1. the reactant complex of the gas-phase protolysis NbF5 + HN(CH3)2 → Nb(N(CH3)2)F4 + HF, singlet: ωB97M-V//ωB97X-D3(BJ) (remark: not checked against measurements) enthalpy at 298 K with respect to the infinitely separated reactants -136.2 kJ/mol